Q: What does r²SCAN-D4//ωB97X-D3(BJ) give for the gas-phase protolysis Ti(CH3)2Cp2 + HI → Ti(CH3)2CpI + CpH (remark: the same calculation in ωB97M-V missed its lab check on activation energies)?
A: The enthalpy of the singlet transition state for step 2 of 2 relative to the separated reactants at 298 K is 106.3 kJ mol⁻¹.

Q: What does DD-r²SCAN give for Ba on Hf's site next to F on O's site in monoclinic HfO2 [P21/c] (on the O site with 3 Hf neighbours at a mean 2.08 Å, net spin 1 μB at charge +2 and 0 μB at charge +1) (remark: the host itself traps this carrier about as well)?
A: The (2+/+) defect level above the top of the valence band is 0.99 eV and the (2+/+) defect level below the bottom of the conduction band is 5.59 eV.

Q: What does r²SCAN molecular dynamics give for one impact of a neutral 5 eV F atom on non-crystalline SiO2 having 1.4 free OH groups per nm² of surface (incident along the normal, aimed at a point 0.1 Å from the highest Si atom, on a line that passes 1.28 Å from O at the top and 1.96 Å from H 0.1 Å above the top, slab at 0 K, depths below the host's highest atom, negative above it) (remark: the total energy wasn't well conserved; one trajectory, not a mean; a learned potential made the glass)?
A: The ΔE_pot at 1.3 fs is -0.12 eV, the ΔE_pot at 9.9 fs is -0.35 eV, the ΔE_pot at 18.5 fs is -0.20 eV, the ΔE_pot at 28 fs is 0.89 eV, the ΔE_pot at 34 fs is 1.88 eV and the ΔE_pot at 47.5 fs is 1.46 eV.

Q: What does rev-vdW-DF2 give for an ordered monolayer of the phosphonic acid C12H27O3P (R-PO(OH)2 → RPO3* + H2, R = dodecyl) on bare (111)-oriented nickel surface (grafting density 4.81 molecules/nm², 1 per simulation cell)?
A: The no. of gauche bonds in tails is 0 per cell, the mean number of surface anchoring bonds is 4 per molecule and the mean O_ads–Ni_surf bond length is 1.98 angstrom.

Q: What does HSE06 on r²SCAN geometries give for interstitial Be at the threading screw (c-type) dislocation in GaN [P63mc] ([0001] Burgers vector, [0001] line, energetically preferred core among those found, defect–defect distance along the line 10.4 Å) (remark: the same calculation in r2SCAN missed its lab check in Si)?
A: The defect–dislocation interaction energy at EF = Eg/2 above the VBM, attraction counted as positive, charge 0 at the core and +2 in bulk is 2.67 eV and the defect–dislocation interaction energy at defect charge q = +2, with attraction counted as positive is 2.44 eV.

Q: What does PBEsol give for the band of the skeletal bend at N bonded to two C and Ge (mixed with the skeletal bend at Ge bonded to three Ge and N; one mode per cell) at the reacting site after the step Hf(NEtMe)4 → Hf(NEtMe)3* + NEtMe* on bare Ge(100), with buckled dimers (p(2×2)) (1.3 nm² cell) (remark: another conformer than in r2SCAN+rVV10; the product may have lower forms)?
A: The harmonic frequency is 352 cm-1.

Q: What does r²SCAN+rVV10 give for an unsupported (101) thin film of I41/amd anatase TiO2 with a thickness of 6 metal-atom layers (2×1, bare, 1 Ge for Ti per cell (39 Å²), dopants in the topmost cation layer) (remark: not checked against measurements)?
A: The effective coordination number averaged over Ge sites is 4.9, the average Ge bond length is 1.845 angstrom, the average Bader charge on the germanium atoms is 2.48 e and the mean change in the vectors of bonds distant from the dopant sites is 0.00 angstrom.

Task: estimate the harmonic transition-state theory on r²SCAN+rVV10//rev-vdW-DF2 result for the surface reaction SiH_ad → H_ad + Si_ad on Ru(0001) in the presence of 11.8 preadsorbed F per nm² (supercell area of 1.02 nm²) (remark: the same calculation in rev-vdW-DF2 missed its lab check on clean surfaces' barriers; only an estimate, as no saddle converged).
Answer: 300 °C reverse rate constant per site at unit coverages, log10(k/s⁻¹) 11.4

Q: What does r2SCAN give for a Zn atom (bonded to 4 O; 3.04 Å from the defect) at an O vacancy with one H 2.2 Å away (charge -1; as H on metal; the missing O was bonded to 2 Ga and 2 Zn; the metals nearest to the vacant site are Ga at 1.4 Å, Ga at 1.6 Å, Zn at 2.1 Å, Zn at 2.6 Å and Zn at 2.7 Å) in amorphous Ga-Zn oxide (Ga:Zn = 1:1) (remark: such values missed their lab check; a learned potential made the glass; metals trap two of the electrons)?
A: The zinc-67 quadrupolar coupling C_Q is 15.0 MHz and the quadrupole asymmetry parameter η is 0.68.

Task: estimate the r2SCAN result for an O atom (bonded to 2 Ga and 1 Zn; 2.64 Å from the defect) at an O vacancy holding two H (charge 0; as two H on metals; the missing O was bonded to 3 Ga; nearest metals Ga at 1.8 Å, Ga at 2.1 Å, Ga at 2.2 Å, Zn at 3.4 Å and Ga at 3.5 Å) in amorphous oxide of Ga and Zn in the atomic ratio 2:1 (remark: not checked against measurements; a learned potential made the glass; with the core hole its sign may differ).
Answer: O 1s binding energy shift in the initial-state approximation, relative to the O mean in the pristine film 0.39 eV and initial-state chemical shift of the O 1s XPS binding energy from the same atom's defect-free value 0.28 eV

Task: estimate the LAK on r²SCAN geometries result for an In atom (bonded to 6 O at 2.10 to 2.26 Å) in amorphous oxide of In and Zn in the atomic ratio 2:1 (pristine structure from quench run 5) (remark: such values missed their lab check, which had only other elements; a learned potential made the glass).
Answer: quadrupole coupling constant C_Q of ¹¹⁵In -173 MHz

Task: estimate the PBEsol ΔSCF on HSE06 geometries result for an O atom (bonded to 1 H at 1.02 Å, 1 Ga at 1.84 Å and 1 Hf at 2.15 Å; bonded to the added H; at the interface) at an O vacancy with added 2 H (charge +4; 1.8 Å into the amorphous HfO2 from the interface) in a stack of a-HfO2/a-InGaZn4O7 stack (remark: atoms' shifts narrowly missed their lab check; one small model of the interface; includes a wider rearrangement of the stack; the passivant doesn't stay bonded at the defect).
Answer: core-level O 1s binding-energy shift (relative to the mean line inside the atom's own layer without the defect) 2.19 eV, initial-state part of the O 1s shift (relative to the mean line inside the atom's own layer without the defect) 1.66 eV and final-state (screening) part of the O 1s shift (relative to the mean line inside the atom's own layer without the defect) 0.53 eV